DFT results

We ran r²SCAN's bands fitted to HSE06's (with spin-orbit coupling) on HgCdTeSe (R3m) (temperature: 300, bands: hse06, doping: 20) and found that its HSE06+SOC band gap of the bands used (negative for band overlap) is 0.06 eV. We ran r²SCAN+rVV10 on the (100) surface of Ag3Sn2Si3P6 (I-43m) (remark: may be polar) and found that its γ_surf is 1.11 J/m².